## Ag in place of one Si atom 2.7 Å below the Si-terminated IrSi(011) surface, axes b < a < c
r²SCAN+rVV10 on rescaled rev-vdW-DF2 geometries results
remark: the same calculation in rev-vdW-DF2 missed its lab check on pure metals; reference state: a whole plane shifted sideways, so it may depend on the slab's size
energy of segregation from the corresponding site 4.5 Å deep to this site (negative if favorable): -0.02 eV

## Ru (P63/mmc), Cu on Ru's site at the top of the slip by 1/3[1-100] on (0001)
PBEsol on r²SCAN geometries results
remark: not checked against measurements; the reference site may not be converged
segregation energy at the site closest to the fault plane (negative = bound): -0.508 eV

## Rh (Fm-3m), Rh vacancy at the coherent (111) twin boundary
PBEsol on r²SCAN geometries results
remark: not checked against measurements
segregation energy at the site closest to the fault plane (negative = bound): -0.149 eV

## WSi2 (I4/mmm), ruthenium on the tungsten sublattice at the (110) stacking fault, R = 1/4[1-11]
PBEsol on r²SCAN geometries results
remark: not checked against measurements
segregation energy at the site closest to the fault plane (negative = bound): -0.109 eV

## GaN (P63mc), substitutional Si solute on the Ga site at the (0001) growth fault (I1), net charge +1 e
HSE06 on r²SCAN geometries results
remark: not checked against measurements
dopant segregation energy at the site closest to the fault plane, taken from the side of the polar fault with the lower dopant energy, negative values meaning segregation is favored: 0.002 eV
dopant segregation energy at the most favorable site near the fault, taken from the side of the polar fault with the lower dopant energy, negative values meaning segregation is favored: -0.004 eV

## Cu (Fm-3m), Ge substituting for Cu at the unstable stacking fault for 1/6[11-2] slip on (111)
DFT (r2SCAN) results
remark: not checked against measurements
segregation energy at the site closest to the fault plane (negative = bound): -0.088 eV
change in fault energy per 1% of sites, estimated for a dilute random solid solution: -5.6 mJ/m²

## InP (F-43m), Si on P's site at the coherent twin boundary on (111), a rotation twin, charge -1
r²SCAN (VASP) results
remark: not checked against measurements; uncertain by about 0.005 eV from the potential step across the fault
dopant segregation energy at the site closest to the fault plane, taken from the side of the polar fault with the lower dopant energy, negative values meaning segregation is favored: 0.022 eV
dopant segregation energy at the most favorable site near the fault, taken from the side of the polar fault with the lower dopant energy, negative values meaning segregation is favored: 0.007 eV

## CdTe (F-43m), substitutional Sb solute on the Te site at a coherent (111) twin boundary, rotation-type twin, total supercell charge -1
HSE06 on r²SCAN geometries results
remark: not checked against measurements
dopant segregation energy at the site closest to the fault plane, taken from the side of the polar fault with the lower dopant energy, negative values meaning segregation is favored: 0.013 eV
dopant segregation energy at the most favorable site near the fault, taken from the side of the polar fault with the lower dopant energy, negative values meaning segregation is favored: 0.007 eV